Computed values

r2SCAN run on Zn2AuTa (space group P4mm) finished: Im ε_inter at ħω = 0.5 eV = 30, Im ε_inter at ħω = 0.75 eV = 20, Im ε_inter at ħω = 1 eV = 34, Im ε_inter at ħω = 1.25 eV = 28, Im ε_inter at ħω = 1.5 eV = 31, Im ε_inter at ħω = 2 eV = 23